Calculated properties

Formula, Symmetry, System, Method, Result
ordered Pd2Ge0.5Si0.5, P-6m2, pressurized to 4.5 GPa, PET-MAD-S 1.6 (machine-learned potential), average volume per atom 14.1 Å³ per atom
niobium nickel silicide NbNiSi2, I-4m2, -, DFT-PBEsol, formation energy -0.48 eV per atom
RbN2, I4/mmm, -, DFT-PBEsol, softest optical mode frequency at q = 0 (negative if unstable) 166.3 1/cm
Hf5NbC3N3, P3m1, "+1% biaxial strain in the (0001) plane, other dimensions held", DFT-PBE, density of electronic states g(E) within roughly 0.4 eV on either side of the Fermi level 0.262 states/eV per atom; elastic strain energy 4.412 meV per atom; mean in-plane stress (negative in compression) 6.006 GPa